Simulation summary

DFT (PBEsol) predicts that Zr2Ni3Ir in R-3m has an electronic density of states near the Fermi level (within about 0.4 eV) of 0.982 states/eV per atom.
r2SCAN+D3(BJ)-ATM predicts that Pt1 Si2 Ti1 in Pmn2_1, #31 has an electronic density of states near the Fermi level (within about 0.4 eV) of 0.430 states/eV per atom.
r2SCAN meta-GGA gives the neutral point defect Fe(Ta) in Fe1 Ta1 in Pm-3m, #221 (simulation box of 32 atoms) an electronic density of states near the Fermi level (within about 0.4 eV) of 0.677 states/eV per atom, a degree of spin polarisation around E_F of 43.35 %, a net spin magnetisation per cell of 19.1 μ_B and a largest local magnetic moment (spin contribution) of 3.077 μ_B.
r2SCAN+D3(BJ) predicts that W substituting for Mo (next to 5 S and 1 Se) in Mo2V2S7Se in P1 (1 in 4) has an electronic density of states near the Fermi level (within about 0.4 eV) of 0.506 states/eV per atom.
r2SCAN+SOC gives Zr2S3 in P-31c an electronic density of states near the Fermi level (within about 0.4 eV) of 0.422 states/eV per atom.
r2SCAN+rVV10 predicts that the point defect Ir(Co) in Co2 Hf5 Pt1 in Fmmm, #69 (site fraction 1/8) has an electronic density of states near the Fermi level (within about 0.4 eV) of 0.961 states/eV per atom.
DFT-LDA gives a neutral Sb-on-Zr antisite (14-fold site) in Zr6IrSb2 in P31m (27-atom cell) an electronic density of states near the Fermi level (within about 0.4 eV) of 0.766 states/eV per atom.
DFT (PBEsol) gives the neutral point defect Va(C) (site 2 of 2) in C3 In2 N3 Zr8 in P-3m1, #164 (simulation box of 48 atoms) an electronic density of states near the Fermi level (within about 0.4 eV) of 0.332 states/eV per atom.
DFT (PBEsol) gives a neutral Ru-on-Y antisite (8-fold site) in Y3Ru2Ni in P4/mmm (24-atom cell) an electronic density of states near the Fermi level (within about 0.4 eV) of 0.710 states/eV per atom, a degree of spin polarisation around E_F of -2.09 %, a net spin magnetisation per cell of 2.066 μ_B and a largest local magnetic moment (spin contribution) of 0.817 μ_B.
r2SCAN+SOC gives Hf1 N5 Ti4 in I4/mmm, #139 an electronic density of states near the Fermi level (within about 0.4 eV) of 0.411 states/eV per atom.
r2SCAN+D3(BJ)-ATM gives the neutral point defect Va(Rh) (site 1 of 3) in Rh5 Sn1 in Cmmm, #65 (simulation box of 36 atoms) an electronic density of states near the Fermi level (within about 0.4 eV) of 1.170 states/eV per atom.
rVV10 gives a neutral Te-on-Ti antisite in Hf2TiTe6 in R-3 (36-atom cell) an electronic density of states near the Fermi level (within about 0.4 eV) of 0.413 states/eV per atom.
DFT (PBEsol) gives Mo1 Nb11 in Cmmm, #65 an electronic density of states near the Fermi level (within about 0.4 eV) of 1.313 states/eV per atom.
HSE06 hybrid DFT gives the point defect In(V) in Nb2 O6 V1 in P4_2/mnm, #136 (site fraction 1/4) (remark: not the ground state) an electronic density of states near the Fermi level (within about 0.4 eV) of 0.126 states/eV per atom, a degree of spin polarisation around E_F of 41.75 %, a net spin magnetisation per cell of 9.989 μ_B and a largest local magnetic moment (spin contribution) of 2.286 μ_B.
DFT (PBEsol) gives Te substituting for S in famatinite Cu3SbS4 in I-42m (1 in 16) an electronic density of states near the Fermi level (within about 0.4 eV) of 0.366 states/eV per atom.
r2SCAN+rVV10 predicts that a neutral N interstitial in Fe7Pt in Im-3m (32-atom cell) has an electronic density of states near the Fermi level (within about 0.4 eV) of 0.510 states/eV per atom, a degree of spin polarisation around E_F of -37.66 %, a net spin magnetisation per cell of 79.86 μ_B and a largest local magnetic moment (spin contribution) of 2.977 μ_B.
BEEF-vdW predicts that the neutral point defect Va(Co) in As1 Co1 Hf1 in Pnma, #62 (simulation box of 24 atoms) has an electronic density of states near the Fermi level (within about 0.4 eV) of 0.494 states/eV per atom.
AM05 gives Au1 Ba1 Mg2 Si1 in I4mm, #107 an electronic density of states near the Fermi level (within about 0.4 eV) of 0.422 states/eV per atom.
r2SCAN+rVV10 gives the point defect Mg(Co) in full-Heusler FeCo2Ge (site fraction 1/16) an electronic density of states near the Fermi level (within about 0.4 eV) of 0.311 states/eV per atom, a net spin magnetisation per cell of 46.99 μ_B and a largest local magnetic moment (spin contribution) of 3.176 μ_B.
r2SCAN meta-GGA predicts that the point defect Lu(Ta) in anti-CdI2-type Ta2C (site fraction 1/18) has an electronic density of states near the Fermi level (within about 0.4 eV) of 0.329 states/eV per atom.
HSE06 hybrid DFT predicts that the point defect In(Sn) (next to 3 Si and 1 Sn) in Ge1 Si12 Sn3 in Cm, #8 (site fraction 1/9) (remark: doubtful: the average over energy may be far from the value at the Fermi level itself, and can even change the other way) has an electronic density of states near the Fermi level (within about 0.4 eV) of 0.043 states/eV per atom.
vdW-DF2 gives the point defect Fe(Ru) in Pd3 Ru1 Sc4 in P4/mmm, #123 (site fraction 1/4) an electronic density of states near the Fermi level (within about 0.4 eV) of 0.596 states/eV per atom.
DFT (PBEsol) predicts that the point defect Ag(Zn) in Ca3 Mg7 Zn2 in R-3m, #166 (site fraction 1/8) has an electronic density of states near the Fermi level (within about 0.4 eV) of 0.600 states/eV per atom.
MS1 gives Pt7Cu in Fm-3m an electronic density of states near the Fermi level (within about 0.4 eV) of 1.144 states/eV per atom.